Simulation summary

Task: estimate the r2SCAN+rVV10 result for an As₂S₃O₁₂(102̄) slab (P2₁/c, no. 14) (O termination above a half layer of O and O, from the bulk band edges).
Answer: CBM depth below vacuum 3.5 eV

Q: What does HSE06 give for a Co vacancy in CaCo₂O₄ (Pnma, no. 62) (crystallographic site 4c, frac. coords. [0.06, 0.25, 0.39])?
A: The (-/2-) thermodynamic transition level above the valence band edge is 1.45 eV, the (-/2-) thermodynamic transition level below the conduction band edge is 2.11 eV, the (2-/3-) thermodynamic transition level above the valence band edge is 1.79 eV and the (2-/3-) thermodynamic transition level below the conduction band edge is 1.77 eV.

Q: What does r2SCAN with HSE06 band edges give for a substitutional N impurity at the Te site in La₂Ag₂O₂TeSe (P4mm, no. 99) (in the growth limit that most favours this defect)?
A: The energy of defect formation with the Fermi level at the gap centre is 3.96 eV.

Q: What does r2SCAN give for an antiferroelectric sodium cyanide(111) slab (Pmmn, no. 59) (N termination above Na)?
A: The outward relaxation of surface N atoms relative to the slab center is -0.29 Å.

Task: estimate the r2SCAN result for the (100) surface of perovskite YTiO3 (Pnma) (ending in 2 O over Y, from the bulk band edges).
Answer: ionization potential 3.2 eV

Q: What does r2SCAN give for Si on Hf's site next to Si on Hf's site in HfSiO4 (I41/amd) (remark: the host may rearrange around Si_Hf(+2))?
A: The binding energy (Si_Hf (q = +1) + Si_Hf (q = +2) ⇌ (Si_Hf–Si_Hf) (q = +3), isolated defects minus complex) is 1.13 eV.

Task: estimate the r2SCAN result for a neutral As vacancy in Hf₆C₄As (Cmcm, no. 63) (at the As-rich extreme).
Answer: formation energy of the unrelaxed defect 3.88 eV

Task: estimate the r2SCAN with HSE06 band edges result for a Ta vacancy in Li₄Ta₃NbO₁₂ (R3, no. 146) (on the 3a site, fractional coordinates 0, 0, 0.39).
Answer: unpaired-electron count n_unp at a net charge of +3 2, unpaired-electron count n_unp at a net charge of +2 1, unpaired-electron count n_unp at a net charge of +1 0.00, unpaired-electron count n_unp at a net charge of 0 1 and unpaired-electron count n_unp at a net charge of -5 0.00